Computed values

## PdO2 (space group P42/mnm)
r2SCAN results
resistivity times mean free path along worst axis: 17.0 ×10⁻¹⁶ Ω m²
spin polarisation of current: 1 %

## CaY₂Pd₃ (space group P4/mmm, no. 123)
r2SCAN results
mean interband ε2 from 800 to 2500 nm: 17

## Fe2VSn (space group Fm-3m)
r2SCAN results
unscreened plasma energy of free electrons: 3.55 eV
lowest plasmon: 19.34 eV
sunlight absorbed by an opaque piece: 43 %
daylight through a 10 nm film: 18 %
mean interband ε2 from 800 to 2500 nm: 31

## Li₄CuH₅ (space group R-3m, no. 166)
r2SCAN shifted to the HSE06 gap results
refractive index at 589 nm (across c): 3.48
refractive index at 589 nm (along c): 2.94